Task: estimate the TASK result for a Se vacancy with added F near the interface of amorphous HfO2 on monolayer WSe2 (1.6 Å into the monolayer WSe2 from interface 1) (remark: one site in one model; one charge is only metastable; includes a wider rearrangement of the stack; its depth differs with its charge; the same calculation in HSE06 missed its lab check).
Answer: trap level E_t(-2/-3) measured from E_V of the WSe2 monolayer 1.80 eV